Calculated properties

1. YSeF (space group P4/nmm, no. 129): GGA-PBEsol c13 70.69 GPa, c33 152.1 GPa, c44 54.76 GPa, polycrystalline Poisson's ratio ν (Hill average) 0.272, longitudinal wave velocity of the polycrystalline aggregate 5.376 km/s, polycrystalline shear wave velocity 3.007 km/s
2. MnPt7Si2 (space group I4/mmm, no. 139): GGA-PBEsol (remark: not the ground state) c13 180.2 GPa, c33 323.8 GPa, c44 78.28 GPa, largest local magnetic moment (spin contribution) 3.847 μB, polycrystalline Poisson's ratio ν (Hill average) 0.342, longitudinal wave velocity of the polycrystalline aggregate 4.591 km/s
3. BaIrGa2 (space group R-3m): GGA-PBEsol c13 36.14 GPa, c33 96.81 GPa, c44 24.52 GPa, polycrystalline Poisson's ratio ν (Hill average) 0.320, longitudinal wave velocity of the polycrystalline aggregate 3.663 km/s, polycrystalline shear wave velocity 1.883 km/s
4. TaCo4Ga3 (space group I4/mmm, no. 139): GGA-PBEsol c13 171.4 GPa, c33 289.0 GPa, c44 118.5 GPa, largest local magnetic moment (spin contribution) 0.611 μB, polycrystalline Poisson's ratio ν (Hill average) 0.312, longitudinal wave velocity of the polycrystalline aggregate 5.546 km/s
5. RbGaSbH (space group P3m1, no. 156): GGA-PBEsol c13 13.39 GPa, c33 29.88 GPa, c44 15.51 GPa, polycrystalline Poisson's ratio ν (Hill average) 0.237, longitudinal wave velocity of the polycrystalline aggregate 3.341 km/s, polycrystalline shear wave velocity 1.962 km/s
6. VSb3Se8 (space group R-3m, no. 166): rVV10 c13 17.67 GPa, c33 37.01 GPa, c44 8.35 GPa, largest local magnetic moment (spin contribution) 1.132 μB, polycrystalline Poisson's ratio ν (Hill average) 0.300
7. MgCd3Se3Te (space group P3m1): GGA-PBEsol c13 33.44 GPa, c33 72.27 GPa, c44 11.89 GPa, polycrystalline Poisson's ratio ν (Hill average) 0.364, longitudinal wave velocity of the polycrystalline aggregate 3.561 km/s, polycrystalline shear wave velocity 1.648 km/s
8. Pd5Ni (space group R32, no. 155): GGA-PBEsol c13 146.9 GPa, c33 306.9 GPa, c44 39.78 GPa, largest local magnetic moment (spin contribution) 0.976 μB, polycrystalline Poisson's ratio ν (Hill average) 0.374, longitudinal wave velocity of the polycrystalline aggregate 4.873 km/s
9. Mg2SeTe (space group R-3m, no. 166): GGA-PBEsol c13 33.12 GPa, c33 104.3 GPa, c44 39.03 GPa, polycrystalline Poisson's ratio ν (Hill average) 0.229, longitudinal wave velocity of the polycrystalline aggregate 4.810 km/s, polycrystalline shear wave velocity 2.851 km/s
10. CrCo5Al4 (space group P4/mmm): GGA-PBEsol c13 173.2 GPa, c33 258.8 GPa, c44 153.6 GPa, largest local magnetic moment (spin contribution) 1.401 μB, polycrystalline Poisson's ratio ν (Hill average) 0.280, longitudinal wave velocity of the polycrystalline aggregate 7.114 km/s
11. TaVN (space group P3m1, no. 156): GGA-PBEsol c13 176.9 GPa, c33 457.8 GPa, c44 115.8 GPa, polycrystalline Poisson's ratio ν (Hill average) 0.277, longitudinal wave velocity of the polycrystalline aggregate 6.266 km/s, polycrystalline shear wave velocity 3.481 km/s
12. IrRh2Zn (space group I-4m2, no. 119): GGA-PBEsol c13 211.0 GPa, c33 367.7 GPa, c44 154.6 GPa, polycrystalline Poisson's ratio ν (Hill average) 0.310, longitudinal wave velocity of the polycrystalline aggregate 5.434 km/s, polycrystalline shear wave velocity 2.850 km/s
13. ZrTi4Co (space group P4/mmm): GGA-PBEsol c13 100.6 GPa, c33 151.7 GPa, c44 56.08 GPa, largest local magnetic moment (spin contribution) 0.353 μB, polycrystalline Poisson's ratio ν (Hill average) 0.331, longitudinal wave velocity of the polycrystalline aggregate 5.691 km/s
14. CdCoOS (space group P4/nmm, no. 129): GGA-PBEsol c13 52.69 GPa, c33 76.91 GPa, c44 0.64 GPa, largest local magnetic moment (spin contribution) 0.687 μB, polycrystalline Poisson's ratio ν (Hill average) 0.414
15. FrLiPo (space group P4/nmm): GGA-PBEsol c13 10.28 GPa, c33 23.51 GPa, c44 5.92 GPa, polycrystalline Poisson's ratio ν (Hill average) 0.266, longitudinal wave velocity of the polycrystalline aggregate 2.025 km/s, polycrystalline shear wave velocity 1.143 km/s
16. TaCoNi2 (space group I-4m2, no. 119): GGA-PBEsol c13 204.2 GPa, c33 350.7 GPa, c44 136.7 GPa, polycrystalline Poisson's ratio ν (Hill average) 0.317, longitudinal wave velocity of the polycrystalline aggregate 5.598 km/s, polycrystalline shear wave velocity 2.899 km/s
17. Ta3In (space group P4/mmm, no. 123): GGA-PBEsol c13 126.6 GPa, c33 216.5 GPa, c44 103.5 GPa, polycrystalline Poisson's ratio ν (Hill average) 0.295, longitudinal wave velocity of the polycrystalline aggregate 4.311 km/s, polycrystalline shear wave velocity 2.322 km/s
18. Mg2FeTaO6 (space group R3, no. 146): GGA-PBEsol (remark: not the ground state) c13 98.73 GPa, c33 256.8 GPa, c44 66.14 GPa, largest local magnetic moment (spin contribution) 3.815 μB, polycrystalline Poisson's ratio ν (Hill average) 0.302
19. Ra2GeO4 (space group I4/mmm, no. 139): GGA-PBEsol c13 56.75 GPa, c33 135.6 GPa, c44 28.08 GPa, polycrystalline Poisson's ratio ν (Hill average) 0.296, longitudinal wave velocity of the polycrystalline aggregate 4.037 km/s, polycrystalline shear wave velocity 2.172 km/s
20. RuCo5Cu2 (space group P-6m2, no. 187): GGA-PBEsol c13 127.8 GPa, c33 394.3 GPa, c44 75.46 GPa, largest local magnetic moment (spin contribution) 1.631 μB, polycrystalline Poisson's ratio ν (Hill average) 0.333
21. Ca2In2S5 (space group P-3m1, no. 164): rVV10 c13 24.76 GPa, c33 60.22 GPa, c44 11.79 GPa, polycrystalline Poisson's ratio ν (Hill average) 0.323
22. V4Fe5Ga (space group P4/mmm, no. 123): GGA-PBEsol c13 195.2 GPa, c33 304.9 GPa, c44 91.42 GPa, largest local magnetic moment (spin contribution) 0.955 μB, polycrystalline Poisson's ratio ν (Hill average) 0.345, longitudinal wave velocity of the polycrystalline aggregate 6.536 km/s
23. Cd5OS4 (space group I-4m2, no. 119): GGA-PBEsol c13 61.26 GPa, c33 70.77 GPa, c44 23.01 GPa, polycrystalline Poisson's ratio ν (Hill average) 0.387, longitudinal wave velocity of the polycrystalline aggregate 4.159 km/s, polycrystalline shear wave velocity 1.785 km/s
24. GaAl3P3Sb (space group R3m, no. 160): GGA-PBEsol c13 40.97 GPa, c33 145.4 GPa, c44 36.78 GPa, polycrystalline Poisson's ratio ν (Hill average) 0.269, Vickers hardness (empirical model) 6.218 GPa
25. PdNi7 (space group P4/mmm): GGA-PBEsol c13 185.8 GPa, c33 291.2 GPa, c44 139.8 GPa, largest local magnetic moment (spin contribution) 0.692 μB, polycrystalline Poisson's ratio ν (Hill average) 0.307
26. Rb2CdF2Cl2 (space group I4/mmm, no. 139): GGA-PBEsol c13 11.04 GPa, c33 39.90 GPa, c44 6.12 GPa, polycrystalline Poisson's ratio ν (Hill average) 0.301, longitudinal wave velocity of the polycrystalline aggregate 3.307 km/s, polycrystalline shear wave velocity 1.765 km/s
27. Al2BPAs2 (space group P3m1): GGA-PBEsol c13 47.75 GPa, c33 210.5 GPa, c44 40.06 GPa, polycrystalline Poisson's ratio ν (Hill average) 0.272, Vickers hardness (empirical model) 6.936 GPa, longitudinal wave velocity of the polycrystalline aggregate 6.394 km/s
28. RuCuGa2 (space group P4/mmm, no. 123): GGA-PBEsol c13 129.7 GPa, c33 257.7 GPa, c44 81.47 GPa, polycrystalline Poisson's ratio ν (Hill average) 0.334, longitudinal wave velocity of the polycrystalline aggregate 5.164 km/s, polycrystalline shear wave velocity 2.578 km/s
29. Hg2SiTe4 (space group I-42m, no. 121): GGA-PBEsol c13 22.20 GPa, c33 33.33 GPa, c44 19.69 GPa, polycrystalline Poisson's ratio ν (Hill average) 0.289, longitudinal wave velocity of the polycrystalline aggregate 2.517 km/s, polycrystalline shear wave velocity 1.372 km/s
30. CaLaZn (space group I4mm, no. 107): GGA-PBEsol c13 23.24 GPa, c33 48.47 GPa, c44 23.91 GPa, polycrystalline Poisson's ratio ν (Hill average) 0.228, longitudinal wave velocity of the polycrystalline aggregate 3.603 km/s, polycrystalline shear wave velocity 2.139 km/s
31. KHBr2 (space group P6_3/mmc, no. 194): GGA-PBEsol c13 9.14 GPa, c33 20.65 GPa, c44 1.08 GPa, polycrystalline Poisson's ratio ν (Hill average) 0.416, longitudinal wave velocity of the polycrystalline aggregate 2.323 km/s, polycrystalline shear wave velocity 0.879 km/s
32. Fe8Zn (space group I4/mmm): GGA-PBEsol c13 129.3 GPa, c33 209.0 GPa, c44 120.6 GPa, largest local magnetic moment (spin contribution) 2.212 μB, polycrystalline Poisson's ratio ν (Hill average) 0.294, longitudinal wave velocity of the polycrystalline aggregate 5.678 km/s